First-principles data

formula & case & method & remark & In 1s BE shift (initial state only) vs. mean In BE of the defect-free film [eV] & initial-state ΔBE(In 1s) vs. the same atom without the defect [eV] \\
\hline
low-density amorphous structure of InGaZnO$_4$ at 4.75 grams per cubic centimetre & In atom (bonded to 4 O; 2.60 Å from the defect) at interstitial H (charge +1; as a hydroxyl; nearest metals In at 2.5 Å, In at 2.6 Å, In at 2.7 Å, Zn at 2.9 Å and Ga at 3.2 Å) & DFT (r2SCAN) & not checked against measurements; a learned potential made the glass; without the cell's charged background, about 0.2 eV higher per unit of positive charge; with the core hole its sign may differ & 0.74 & 0.52 \\